{"formula": "Cu2P7", "sg": "C2/m", "case": "N_P center, site 8j at 0.12 0.34 0.17", "xc": "r²SCAN with HSE06 band edges", "acceptor ionization energy (0/−) [eV]": 1.19, "(0/−) acceptor level below the conduction band [eV]": 0.10}
{"formula": "Sm3Au3Bi4", "sg": "I-43d", "case": "Sn_Bi center", "xc": "r²SCAN+rVV10 with HSE06 band edges", "remark": "4f levels left out", "acceptor ionization energy (0/−) [eV]": 0.08, "(0/−) acceptor level below the conduction band [eV]": 0.69}